Calculated properties

According to r2SCAN, an iridium interstitial in beta-Si3N4 (No. 176) (M_tot = 1 μ_B at q = -2, M_tot = 0 μ_B at q = -3, metastable state at q = -3) (remark: one charge is never the lowest (negative U); such energies were too low in their lab check) has a vertical luminescence energy for conduction-band electron capture, initial defect charge -2 of 0.61 eV, a vertical absorption energy for exciting an electron from the defect at charge -3 to the conduction band of 1.93 eV, a vertical emission energy for recombination of a valence band hole with the defect in charge state -3 of 3.06 eV and a vertical photoionization energy for hole emission from charge state -2 of 4.38 eV. According to DD-r2SCAN, a defect pair of an oxygen-site vacancy and a tin substitutional on hafnium in m-HfO2 (3-coordinate O site, mean O–Hf bond length 2.08 Å, spin-only moments 0 μB (charge 0) and 1 μB (charge -1)) (remark: such values missed their lab check) has a vertical luminescence energy for conduction-band electron capture, initial defect charge 0 of 0.29 eV and a vertical absorption energy for exciting an electron from the defect at charge -1 to the conduction band of 2.44 eV. According to r2SCAN, a rhodium interstitial in diamond cubic Si (No. 227) (N↑ − N↓ equivalent to 1 μB at q = 0 and 0 μB at q = -1) (remark: such energies were too low in their lab check) has a vertical luminescence energy for conduction-band electron capture, initial defect charge 0 of 0.40 eV, a vertical absorption energy for exciting an electron from the defect at charge -1 to the conduction band of 0.56 eV, a vertical emission energy for recombination of a valence band hole with the defect in charge state -1 of 0.22 eV and a vertical photoionization energy for hole emission from charge state 0 of 0.38 eV. According to HSE06, a boron substitutional on silicon in quartz (SiO2) (No. 154) (N↑ − N↓ equivalent to 1 μB at q = 0 and 0 μB at q = -1) (remark: such energies were too low in their lab check) has a vertical luminescence energy for conduction-band electron capture, initial defect charge 0 of 3.32 eV, a vertical absorption energy for exciting an electron from the defect at charge -1 to the conduction band of 6.97 eV, a vertical emission energy for recombination of a valence band hole with the defect in charge state -1 of 0.85 eV and a vertical photoionization energy for hole emission from charge state 0 of 4.50 eV. According to HSE06, Al on Si's site in 4H-SiC (P63mc) (on the hexagonal site of Si, net spin 1 μB at charge 0 and 0 μB at charge -1) (remark: such energies were too low in their lab check) has a vertical luminescence energy for conduction-band electron capture, initial defect charge 0 of 2.79 eV, a vertical absorption energy for exciting an electron from the defect at charge -1 to the conduction band of 3.11 eV and a vertical photoionization energy for hole emission from charge state 0 of 0.35 eV. At the r2SCAN level, a lithium substitutional on gallium in monoclinic Ga2O3 (at the Ga site with 4 O neighbors (average distance 1.84 Å), spin moment 1 μB in the -1 charge state and 0 μB in the -2 charge state, with the -2 charge state in a metastable structure) (remark: such energies were too low in their lab check) shows a vertical luminescence energy for conduction-band electron capture, initial defect charge -1 of 1.29 eV and a vertical absorption energy for exciting an electron from the defect at charge -2 to the conduction band of 2.58 eV.